DFT results

PF3 on Rh(211), 1.07 nm² cell / r²SCAN+rVV10//rev-vdW-DF2 (remark: the slab's lower magnetic state isn't used) / mean adsorption energy per adsorbate (negative if bound) (0.9 per nm²): -2.27 eV / mean adsorption energy per adsorbate (negative if bound) (1.9 per nm²): -2.28 eV / mean adsorption energy per adsorbate (negative if bound) (2.8 per nm²): -2.28 eV / mean adsorption energy per adsorbate (negative if bound) (3.7 per nm²): -2.28 eV / mean adsorption energy per adsorbate (negative if bound) (4.7 per nm²): -2.25 eV / mean adsorption energy per adsorbate (negative if bound) (5.6 per nm²): -2.16 eV
CH3(ads) on HfN(100), mixed Hf–N termination, 1.03 nm² cell / r²SCAN+rVV10//rev-vdW-DF2 (remark: not checked against measurements) / mean adsorption energy per adsorbate (negative if bound) (1.0 per nm²): -2.57 eV / mean adsorption energy per adsorbate (negative if bound) (2.9 per nm²): -2.57 eV / mean adsorption energy per adsorbate (negative if bound) (4.9 per nm²): -2.56 eV / mean adsorption energy per adsorbate (negative if bound) (5.8 per nm²): -2.50 eV / mean adsorption energy per adsorbate (negative if bound) (7.8 per nm²): -2.40 eV / mean adsorption energy per adsorbate (negative if bound) (8.8 per nm²): -2.33 eV
adlayer of NO on the Si-terminated (111) surface of NiSi2, 1.15 nm² cell / optB88-vdW//rev-vdW-DF2 (remark: not checked against measurements; the surface itself rearranges; lies above a mixture of thinner and denser layers in rev-vdW-DF2) / mean adsorption energy per adsorbate (negative if bound) (3.5 per nm²): -1.88 eV / mean adsorption energy per adsorbate (negative if bound) (5.2 per nm²): -2.10 eV
CO on Mo(321), 1.11 nm² cell / r²SCAN+rVV10//rev-vdW-DF2 (remark: the surface itself rearranges; at best metastable in rev-vdW-DF2; a forced packing, past saturation; may be far too high, as forms that rebuild the surface were set aside) / mean adsorption energy per adsorbate (negative if bound) (19.8 per nm²): -1.12 eV
CO(ads) on RhAl(110), mixed Al–Rh termination, 1.01 nm² cell / optB88-vdW//rev-vdW-DF2 (remark: not checked against measurements; a forced packing, past saturation) / mean adsorption energy per adsorbate (negative if bound) (12.9 per nm²): -0.95 eV / mean adsorption energy per adsorbate (negative if bound) (13.8 per nm²): -0.82 eV / mean adsorption energy per adsorbate (negative if bound) (15.8 per nm²): -0.61 eV
adsorbed 1,5-COD layer on Pt(111), 1.69 nm² cell, cod: 1,5-cyclooctadiene / r²SCAN+rVV10//rev-vdW-DF2 (remark: not checked against measurements) / mean adsorption energy per adsorbate (negative if bound) (0.6 per nm²): -2.81 eV / mean adsorption energy per adsorbate (negative if bound) (1.2 per nm²): -2.69 eV / mean adsorption energy per adsorbate (negative if bound) (1.8 per nm²): -2.63 eV / mean adsorption energy per adsorbate (negative if bound) (3.0 per nm²): -2.26 eV
C2H4 on Ir(211), 1.09 nm² cell / RPBE//rev-vdW-DF2 (remark: lies above a mixture of thinner and denser layers in rev-vdW-DF2) / mean adsorption energy per adsorbate (negative if bound) (4.6 per nm²): -0.83 eV
Si-terminated IrSi(011) bearing a CO adlayer (axes b < a < c), 1.57 nm² cell / RPBE//rev-vdW-DF2 (remark: not checked against measurements) / mean adsorption energy per adsorbate (negative if bound) (0.6 per nm²): -1.08 eV / mean adsorption energy per adsorbate (negative if bound) (2.5 per nm²): -1.07 eV / mean adsorption energy per adsorbate (negative if bound) (5.1 per nm²): -1.05 eV / mean adsorption energy per adsorbate (negative if bound) (10.2 per nm²): -0.63 eV / mean adsorption energy per adsorbate (negative if bound) (12.7 per nm²): -0.28 eV
NH3(ads) on NiSi(111), mixed Ni–Si termination, 1.16 nm² cell / optB88-vdW//rev-vdW-DF2 (remark: not checked against measurements) / mean adsorption energy per adsorbate (negative if bound) (0.9 per nm²): -1.13 eV
an adlayer of NH3 on Si-terminated NbSi2(10-12), 1.53 nm² cell / rev-vdW-DF2 (remark: not checked against measurements; the surface itself rearranges) / mean adsorption energy per adsorbate (negative if bound) (2.6 per nm²): -0.72 eV / mean adsorption energy per adsorbate (negative if bound) (3.9 per nm²): -0.60 eV
N(CH3)3 on Ru(0001), 1.02 nm² cell / RPBE//rev-vdW-DF2 (remark: at best metastable in rev-vdW-DF2) / mean adsorption energy per adsorbate (negative if bound) (3.9 per nm²): 0.78 eV
an adlayer of NH3 on Sc/Si-terminated ScSi(010) (axes c < a < b), 1.16 nm² cell / rev-vdW-DF2 (remark: not checked against measurements; at best metastable in rev-vdW-DF2; the program warned about an electronic state) / mean adsorption energy per adsorbate (negative if bound) (8.6 per nm²): -0.71 eV
an adlayer of PF3 on Si-terminated Mo3Si(110), 1.35 nm² cell / RPBE//rev-vdW-DF2 (remark: not checked against measurements) / mean adsorption energy per adsorbate (negative if bound) (0.7 per nm²): -0.87 eV / mean adsorption energy per adsorbate (negative if bound) (1.5 per nm²): -0.85 eV / mean adsorption energy per adsorbate (negative if bound) (2.2 per nm²): -0.83 eV / mean adsorption energy per adsorbate (negative if bound) (3.0 per nm²): -0.78 eV / mean adsorption energy per adsorbate (negative if bound) (3.7 per nm²): -0.65 eV / mean adsorption energy per adsorbate (negative if bound) (4.4 per nm²): -0.55 eV
AlF on W(110), 1.14 nm² cell / RPBE//rev-vdW-DF2 (remark: not checked against measurements; lies above a mixture of thinner and denser layers in rev-vdW-DF2) / mean adsorption energy per adsorbate (negative if bound) (3.5 per nm²): -2.64 eV / mean adsorption energy per adsorbate (negative if bound) (5.3 per nm²): -2.58 eV
NH3(ads) on NiAl(110), mixed Al–Ni termination, 0.94 nm² cell / r²SCAN+rVV10//rev-vdW-DF2 (remark: not checked against measurements) / mean adsorption energy per adsorbate (negative if bound) (1.1 per nm²): -0.98 eV / mean adsorption energy per adsorbate (negative if bound) (2.1 per nm²): -0.89 eV / mean adsorption energy per adsorbate (negative if bound) (3.2 per nm²): -0.79 eV / mean adsorption energy per adsorbate (negative if bound) (4.3 per nm²): -0.72 eV / mean adsorption energy per adsorbate (negative if bound) (5.3 per nm²): -0.58 eV / mean adsorption energy per adsorbate (negative if bound) (6.4 per nm²): -0.47 eV
adlayer of iPr-dad on Co/Si-terminated CoSi2(110), 1.62 nm² cell, iPr-dad: 1,4-diisopropyl-1,4-diazabutadiene / optB88-vdW//rev-vdW-DF2 (remark: not checked against measurements; a forced packing, past saturation) / mean adsorption energy per adsorbate (negative if bound) (3.1 per nm²): -0.82 eV
AlCl on Ni(111), 0.85 nm² cell / RPBE//rev-vdW-DF2 (remark: not checked against measurements; a forced packing, past saturation) / mean adsorption energy per adsorbate (negative if bound) (11.8 per nm²): -1.53 eV
an adlayer of NO on Si-terminated hexagonal MoSi2(10-11), 1.07 nm² cell / r²SCAN+rVV10//rev-vdW-DF2 (remark: not checked against measurements; the surface itself rearranges; at best metastable in rev-vdW-DF2) / mean adsorption energy per adsorbate (negative if bound) (7.5 per nm²): -2.02 eV / mean adsorption energy per adsorbate (negative if bound) (9.4 per nm²): -1.88 eV
adlayer of PF3 on the Si-terminated (110) surface of Mo5Si3, 1.01 nm² cell / rev-vdW-DF2 (remark: not checked against measurements; at best metastable in rev-vdW-DF2) / mean adsorption energy per adsorbate (negative if bound) (5.0 per nm²): -0.77 eV
an adlayer of NH3 on Mo/N-terminated β-Mo2N(001), 1.08 nm² cell / RPBE//rev-vdW-DF2 (remark: not checked against measurements) / mean adsorption energy per adsorbate (negative if bound) (0.9 per nm²): -0.73 eV / mean adsorption energy per adsorbate (negative if bound) (3.7 per nm²): -0.60 eV / mean adsorption energy per adsorbate (negative if bound) (5.6 per nm²): -0.49 eV / mean adsorption energy per adsorbate (negative if bound) (7.4 per nm²): -0.34 eV / mean adsorption energy per adsorbate (negative if bound) (8.3 per nm²): -0.27 eV
an adlayer of PF3 on Co/Si-terminated CoSi(100), 1.17 nm² cell / rev-vdW-DF2 (remark: not checked against measurements) / mean adsorption energy per adsorbate (negative if bound) (0.9 per nm²): -1.85 eV / mean adsorption energy per adsorbate (negative if bound) (1.7 per nm²): -1.85 eV / mean adsorption energy per adsorbate (negative if bound) (2.6 per nm²): -1.87 eV / mean adsorption energy per adsorbate (negative if bound) (3.4 per nm²): -1.86 eV / mean adsorption energy per adsorbate (negative if bound) (4.3 per nm²): -1.85 eV / mean adsorption energy per adsorbate (negative if bound) (5.1 per nm²): -1.84 eV
adlayer of dmbd on Al-terminated RuAl(100), 1.07 nm² cell, dmbd: 2,3-dimethylbutadiene / RPBE//rev-vdW-DF2 (remark: not checked against measurements) / mean adsorption energy per adsorbate (negative if bound) (0.9 per nm²): -0.90 eV / mean adsorption energy per adsorbate (negative if bound) (1.9 per nm²): -0.53 eV / mean adsorption energy per adsorbate (negative if bound) (2.8 per nm²): -0.16 eV
adsorbed NO on the Si-terminated (112) surface of tetragonal WSi2, 1.24 nm² cell / optB88-vdW//rev-vdW-DF2 (remark: not checked against measurements) / mean adsorption energy per adsorbate (negative if bound) (0.8 per nm²): -2.71 eV
an adlayer of CH3 on Ni-terminated δ-Ni2Si(100) (axes b < a < c), 1.05 nm² cell / r²SCAN+rVV10//rev-vdW-DF2 (remark: not checked against measurements) / mean adsorption energy per adsorbate (negative if bound) (1.0 per nm²): -2.15 eV / mean adsorption energy per adsorbate (negative if bound) (3.8 per nm²): -2.14 eV / mean adsorption energy per adsorbate (negative if bound) (5.7 per nm²): -2.04 eV / mean adsorption energy per adsorbate (negative if bound) (6.7 per nm²): -1.98 eV / mean adsorption energy per adsorbate (negative if bound) (7.6 per nm²): -1.95 eV / mean adsorption energy per adsorbate (negative if bound) (8.6 per nm²): -1.82 eV
CH3 adlayer on the Ru/Si-terminated RuSi(110) surface (CsCl structure), 0.97 nm² cell / r²SCAN+rVV10//rev-vdW-DF2 (remark: not checked against measurements; the surface itself rearranges; a forced packing, past saturation) / mean adsorption energy per adsorbate (negative if bound) (11.3 per nm²): -1.25 eV / mean adsorption energy per adsorbate (negative if bound) (12.3 per nm²): -1.08 eV
CO adlayer on the Si-terminated C49-TiSi2(021) surface (a < c < b), 1.36 nm² cell / optB88-vdW//rev-vdW-DF2 (remark: not checked against measurements) / mean adsorption energy per adsorbate (negative if bound) (0.7 per nm²): -1.09 eV / mean adsorption energy per adsorbate (negative if bound) (2.2 per nm²): -1.12 eV / mean adsorption energy per adsorbate (negative if bound) (3.7 per nm²): -1.13 eV / mean adsorption energy per adsorbate (negative if bound) (5.9 per nm²): -1.11 eV / mean adsorption energy per adsorbate (negative if bound) (7.4 per nm²): -1.09 eV / mean adsorption energy per adsorbate (negative if bound) (9.6 per nm²): -0.92 eV
adlayer of CO on the Si-terminated (10-12) surface of TaSi2, 1.53 nm² cell / r²SCAN+rVV10//rev-vdW-DF2 (remark: not checked against measurements) / mean adsorption energy per adsorbate (negative if bound) (0.7 per nm²): -1.49 eV / mean adsorption energy per adsorbate (negative if bound) (2.0 per nm²): -1.44 eV / mean adsorption energy per adsorbate (negative if bound) (3.9 per nm²): -1.40 eV / mean adsorption energy per adsorbate (negative if bound) (5.9 per nm²): -1.32 eV / mean adsorption energy per adsorbate (negative if bound) (9.8 per nm²): -0.96 eV / mean adsorption energy per adsorbate (negative if bound) (13.1 per nm²): -0.80 eV